{"formula": "the fcc Al(111) / 8 F atoms per nm² / fcc Al(111) junction", "case": "listed from the bottom up, close-packed rows parallel, the two leads twinned", "xc": "LAK + Landauer transport", "remark": "the same calculation in r2SCAN missed its lab check on sharp joins of pure metals; an idealized interface", "resistance–area product (RA) [fΩ m²]": 1.98, "R̄ [%]": 73.1, "Landauer conductance per unit area [×10¹⁵ S/m²]": 0.3689}
{"formula": "self-supporting (110)-cut sheet of tetragonal anatase (I41/amd) TiO2 made up of 12 layers of cations", "case": "double-sided H2O adsorption, 1 per side per 25 Å² cell", "xc": "r2SCAN+rVV10", "remark": "not checked against measurements", "average metal–OH bond length of surface μ_2-OH [Å]": 2.00, "avg. OH Bader charge (at the surface, bound to 2 cations) [e]": -0.61}
{"formula": "free-electron attachment to vapor-phase NH2I releasing one hydrogen atom and leaving NHI⁻ as a loosely bound adduct of its fragments", "xc": "PBE0-D3(BJ)//ωB97X-D3(BJ)", "remark": "not checked against measurements; a ground state's spin is unsure", "thermochemical threshold at 0 K [eV]": 2.32}
{"formula": "first intermediate in the aqueous cleavage of the Si-O bond of Si(CH=CH2)(OH)2-OSiH3 (a cluster model of a low-k film or a silane's monolayer) by H3PO4", "case": "3 further explicit waters, etchant at 1 mol/L, associative path; at this point: adduct", "xc": "B3LYP-D4/C-PCM", "interatomic distance r(Si-O) for the bond to the departing group [Å]": 1.712}
{"formula": "amorphous InGaZnO4 with 6.9 OH per nm²", "case": "reaction C4H9S* → C4H8 + S* + H* at a full inhibitor layer of butanethiol (bound by BuSH + OH* → C4H9S* + H2O; 5.2 per nm²), 1.16 nm² cell", "xc": "transition-state theory on HSE06-D3(BJ)//r2SCAN+rVV10", "remark": "r2SCAN+rVV10 missed its lab check on layers' densities and losses; one patch of a glass that a learned potential made; other bonds change too; the slab has a lower form; with estimated vibrations", "log10 of the first-order rate constant of the forward reaction in s⁻¹ at 250 °C": -7.1}
{"formula": "monoclinic HfO2", "sg": "P2_1/c, #14", "case": "Al substitutional on Hf (AlHf), charge state -1, free-carrier scattering neglected, defect concentration 1 × 10²⁰ cm⁻³, directionally averaged", "xc": "r2SCAN + T-matrix and Boltzmann transport", "remark": "this method missed its lab check on dopants that give free carriers; the defect's scattering is probably a little low; the host's anharmonic force constants fit less well than usual", "κL (300 K, defect IFC perturbation only) [W/(m K)]": 10.5}
{"formula": "an isolated pair of neutral K and Y atoms", "case": "lowest electronic state found, relative to the separate atoms", "xc": "scalar-relativistic PBE0", "remark": "not checked against measurements", "interaction potential at an internuclear distance of 1.2 Å [eV]": 65.70, "interaction potential at an internuclear distance of 1.3 Å [eV]": 46.07, "interaction potential at an internuclear distance of 1.4 Å [eV]": 32.59, "interaction potential at an internuclear distance of 1.5 Å [eV]": 23.21, "interaction potential at an internuclear distance of 1.6 Å [eV]": 16.57, "interaction potential at an internuclear distance of 1.8 Å [eV]": 8.399}
{"formula": "β-Si3N4", "sg": "P63/m", "case": "C on Si's site next to Ti on Si's site, charge -2, C1 symmetry, atom: the defect's C, with 3 N and 1 Ti as neighbours", "xc": "r2SCAN", "remark": "the ground state's spin is unsure; the defect has a further local mode, which wasn't calculated; further local modes may be missing", "highest local vibrational mode (LVM) frequency with only this atom allowed to move [cm⁻¹]": 870, "Einstein wavenumber along the intermediate principal axis (all other atoms fixed) [cm⁻¹]": 743, "ν̃_E (softest axis, all other atoms fixed) [cm⁻¹]": 658}
{"formula": "w-GaN:In with In at 4.17% of cation sites", "case": "stress-free, Ga46In2N48 SQS supercell, one configuration", "xc": "PBEsol", "remark": "not checked against measurements", "kt² [%]": 1.6}
{"formula": "AlN", "case": "P substitutional on Al (PAl), charge -1, spin 1/2, about Cs symmetry, nucleus: Al with 4 N at 1.87 to 1.90 Å, 5.81 Å from the atom with the most spin, mean of 2 alike", "xc": "HSE06", "remark": "this charge is never the stable one", "quadrupole coupling constant CQ(²⁷Al) [MHz]": 2.03, "nuclear quadrupole coupling asymmetry η": 0.77, "site spin magnetisation (Voronoi-cell integration) [electrons]": 0.002}
{"formula": "substitutional Cl on Ti sites at the (131) twin boundary of C54-TiSi2", "case": "area per solute 0.73 nm², axis convention a < b < c", "xc": "RPBE", "remark": "not checked against measurements; a lower, rearranged form isn't counted", "Rice-Wang strengthening energy per solute atom (positive = strengthening, negative = embrittling), solute in its most stable site on either fracture surface [eV]": -4.43}
{"formula": "the gas-phase dissociation WOCl4(NCMe) → WCl4(NCMe) + O", "case": "NCMe: acetonitrile", "xc": "PBE0-D3(BJ)//ωB97X-D3(BJ)", "remark": "not checked against measurements", "dissociation energy at 0 K [eV]": 5.57}
{"formula": "extra H atom on the surface of free-standing pentagonal monolayer PdS2", "xc": "dielectric-dependent range-separated hybrid r2SCAN", "remark": "such values missed their lab check", "(0/+1) thermodynamic transition level above the valence band edge [eV]": 1.14, "(0/+1) thermodynamic transition level below the conduction band edge [eV]": 1.62, "ε(+1/0) vs. vacuum [eV]": -5.39, "(−1/0) thermodynamic transition level above the valence band edge [eV]": 1.74, "(−1/0) thermodynamic transition level below the conduction band edge [eV]": 1.02, "ε(0/-1) vs. vacuum [eV]": -4.79}
{"formula": "H2Se adsorbed at the bare (110) facet of NiAl", "case": "undissociated, 1.08 molecules/nm²", "xc": "rev-vdW-DF2", "remark": "the same calculation in r2SCAN+rVV10 missed its lab check; at best metastable, as a reacted form is lower in r2SCAN+rVV10", "adsorption energy, defined as E(adsorbate/surface) − E(surface) − E(free adsorbate) [eV]": -0.43}
{"formula": "SOCl2 on Si(100)-(2×1) with each dimer atom capped by a single Cl", "case": "undissociated, 0.85 molecules/nm²", "xc": "r2SCAN+rVV10", "remark": "at best metastable, as a reacted form is lower in r2SCAN+rVV10", "sum of the net atomic Bader charges over the adsorbate [e]": -0.01, "change in vacuum level on adsorption [eV]": 0.40}
{"formula": "reaction Ru(chd)(CO)3* → Ru(cyclo[CH2CHCHCHCHCH])(CO)3* + H* on Ru(0001) precovered with 3.8 NH per nm²", "case": "1.59 nm² cell, chd: 1,3-cyclohexadiene", "xc": "harmonic transition-state theory on r2SCAN+rVV10//rev-vdW-DF2", "remark": "the same calculation in rev-vdW-DF2 missed its lab check on clean surfaces' barriers; may be too fast, as any rise to the separated fragments isn't counted", "log₁₀ of the forward rate constant kf (s⁻¹) at 200 °C": 9.2, "log₁₀ of the forward rate constant kf (s⁻¹) at 300 °C": 10.0, "log₁₀ of the forward rate constant kf (s⁻¹) at 400 °C": 10.6, "log10 of the unblocked reaction probability per gas-surface encounter at 300 °C (no blocking by the layer)": 0.0}